Simulation summary

At the DFT (r2SCAN) level, ZrPd14Au in P4/mmm shows a bare conduction-electron plasma energy Ep of 4.42 eV, a smallest principal value of unscreened ħω_p of 3.86 eV, a lowest plasmon energy of 8.23 eV, a −Re(ε)/Im(ε) at a wavelength of 633 nm of 0.62, a solar absorptance αs (opaque) of 31 % and a T_lum (film thickness 10 nm) of 24 %. At the DFT (r2SCAN) level, Pd3Te2Se6 in R-3 shows a bare conduction-electron plasma energy Ep of 3.02 eV, a smallest principal value of unscreened ħω_p of 2.69 eV, a solar absorptance αs (opaque) of 51 %, a T_lum (film thickness 10 nm) of 35 % and a ⟨ε2^inter⟩ (800–2500 nm) of 20. At the DFT (r2SCAN) level, Ti4RhGa3 in P4/mmm shows a bare conduction-electron plasma energy Ep of 3.61 eV, a smallest principal value of unscreened ħω_p of 3.35 eV, a lowest plasmon energy of 15.13 eV, a −Re(ε)/Im(ε) at a wavelength of 633 nm of 0.13, a solar absorptance αs (opaque) of 41 % and a T_lum (film thickness 10 nm) of 23 %. According to DFT (r2SCAN), MnCu2Al3 in P4/mmm has a bare conduction-electron plasma energy Ep of 5.55 eV, a smallest principal value of unscreened ħω_p of 5.29 eV, a lowest plasmon energy of 17.28 eV, a −Re(ε)/Im(ε) at a wavelength of 633 nm of 0.19, a solar absorptance αs (opaque) of 35 % and a T_lum (film thickness 10 nm) of 17 %. At the DFT (r2SCAN) level, PdPtZn2 in Fm-3m shows a bare conduction-electron plasma energy Ep of 7.15 eV, a lowest plasmon energy of 18.32 eV, a −Re(ε)/Im(ε) at a wavelength of 633 nm of 0.57, a solar absorptance αs (opaque) of 30 %, a T_lum (film thickness 10 nm) of 37 % and a ⟨ε2^inter⟩ (800–2500 nm) of 22. At the DFT (r2SCAN) level, Sc2Rh3In in P-3m1 shows a bare conduction-electron plasma energy Ep of 2.21 eV, a smallest principal value of unscreened ħω_p of 2.15 eV, a lowest plasmon energy of 12.60 eV, a −Re(ε)/Im(ε) at a wavelength of 633 nm of 0.23, a solar absorptance αs (opaque) of 44 % and a T_lum (film thickness 10 nm) of 37 %. At the DFT (r2SCAN) level, LaCoIn2 in Cmcm shows a bare conduction-electron plasma energy Ep of 3.07 eV, a smallest principal value of unscreened ħω_p of 2.82 eV, a lowest plasmon energy of 12.10 eV, a solar absorptance αs (opaque) of 48 %, a T_lum (film thickness 10 nm) of 20 % and a hyperbolic window width of 0.05 eV. At the DFT (r2SCAN) level, V2FeRu in P4/mmm shows a bare conduction-electron plasma energy Ep of 4.46 eV, a smallest principal value of unscreened ħω_p of 4.26 eV, a lowest plasmon energy of 12.68 eV, a solar absorptance αs (opaque) of 39 %, a T_lum (film thickness 10 nm) of 14 % and a hyperbolic window width of 0.00 eV.